formula	symmetry	system	theory	remark	result
TiV2Mn3	P4/mmm, #123	fixed TiNb2Mn3 cell	r2SCAN	doubtful	density of states within about 0.2 eV of the Fermi level 0.717 states/eV per atom; spin polarisation near the Fermi level -14.50 %; largest spin moment on one atom 2.940 μB
K4ZnSb2	R-3m, #166	biaxially strained by -1% in the (10-10) plane	r2SCAN	-	volume 42.2 Å³/atom
MgAl2Se4	I-42m, #121	-	MS2	doubtful: it includes the strain energy of another functional's geometry	formation energy -1.07 eV/atom
KScTe2	R3m, #160	-	PET-OMat-S (machine-learned potential)	-	volume 33.2 Å³/atom
Pb3Sn2Se4Te	R3m, #160	-	mBEEF	-	mean electron effective mass 0.17 m_e
Ti6CO2	P-31m, #162	-	PBEsol+DMFT	-	largest lasting moment of a d shell in the paramagnet 0.136 μB; largest instantaneous moment of a d shell 1.593 μB; mass enhancement of the quasiparticles 1.221
Ni5Au	P4/mmm, #123	-	r2SCAN	-	lowest optical phonon at the zone centre (negative if imaginary) 74.16 cm⁻¹
FeB-type TiSi	Pnma	+2.25% shear strain between [100] and [010]	CHGNet 0.3.0 (machine-learned potential)	-	energy relative to the unstrained cell 1.338 meV/atom; shear stress 1.377 GPa